First-principles data

a-InGaZnO4 cooled at a rate of 270 × 10¹² K/s, O atom (neighbours Zn at 2.06 Å (which has 5 O), In at 2.10 Å (5 O), In at 2.14 Å (6 O), In at 2.30 Å (7 O)), defect-free quenched configuration #4, spectral broadening 1 eV, measured ZnO peak used as the energy calibration standard | r2SCAN with half a core hole (remark: not checked against measurements; a learned potential made the glass) | oxygen K-edge photoabsorption cross section at peak 1 of 3: 1.05 Mb | peak absorption cross section at the oxygen K edge (2nd peak out of 3): 0.87 Mb | O K-edge XANES peak cross-section (peak 3 of 3): 0.94 Mb